First-principles data

AuYO$_{2}$ (P6$_{3}$/mmc) by SCAN -> calculated band gap 2.85 eV
HfCdCu$_{2}$Se$_{4}$ (Fmm2) by GW (G₀W₀@r²SCAN) -> calculated band gap 1.54 eV
OsCsF$_{6}$ (R-3m), -0.5% uniaxial strain parallel to [1-100] by r2SCAN -> calculated band gap 2.09 eV
Co$_{6}$TiTaSc$_{4}$ (I4/mmm) by PBEsol -> calculated band gap 0.00 eV
Hf4MoGe3 (I4/mcm) by r2SCAN -> calculated band gap 0.00 eV
Co6RhNi (Pmm2) by LDA -> calculated band gap 0.00 eV
TiPt2Se3Te3 (P31m), +2.4% biaxial strain in the (0001) plane by LDA -> calculated band gap 0.00 eV
SnKP (P6$_{3}$mc) by HSE06@PBE -> calculated band gap 1.38 eV
ordered GaTeCl$_{0.5}$Br$_{0.5}$ (P-1), P-1 ordering, 100% unlike pairs by r²SCAN+D3(BJ) -> calculated band gap 1.45 eV
SnCs$_{2}$F$_{6}$ (Fm-3m) by HISS -> calculated band gap 9.35 eV
Ca$_{5}$P$_{8}$ (C2/m), (001) in-plane biaxial strain of +1% by MVS -> calculated band gap 1.65 eV
CdPbP2 (P-4m2) by HSE06 -> calculated band gap 0.00 eV
PbZn$_{3}$Te$_{4}$ (P-43m), lattice parameters set to Cd$_{3}$PbTe$_{4}$ values by EV93 -> calculated band gap 0.27 eV
ScTlF6 (R-3), on the lattice of InTlF6 by r2SCAN -> calculated band gap 4.59 eV
WVGe$_{4}$ (C2/m), (100) in-plane biaxial strain of -0.8% by SCAN -> calculated band gap 0.00 eV
CdAg$_{2}$GeTe$_{3}$Se (Cm) by r2SCAN -> calculated band gap 0.15 eV